LDA gives Cs3Li3Bi2 [R-3m] (remark: doubtful) an average high-frequency dielectric constant of 7.163 and a direction-averaged n(0) of 2.676.
vdW-DF-cx predicts that Ti2W2C3 [I4/mmm] has a cell volume per atom of 11.4 Å³/atom.